Computed values

At the HSE06 hybrid DFT level, the N_O-Cu_i complex in monoclinic hafnium dioxide (charge -1, spin 1/2, on the O site with 4 Hf at a mean 2.20 Å, about C1 symmetry, nucleus: Hf with 7 O at 2.03 to 2.29 Å, 4.3 Å from the atom with the most spin) (remark: hardly checked against measurements for such a metal; this charge is never the stable one; the orbital term is left out, and may be large; the isotropic part lacks core polarization) shows a ¹⁷⁷Hf HFC principal value Aii (lowest in magnitude) of 37.4 MHz, a ¹⁷⁷Hf HFC principal value Aii (second largest in magnitude) of 38.1 MHz and a largest-magnitude principal value of the ¹⁷⁷Hf hyperfine tensor of 41.4 MHz.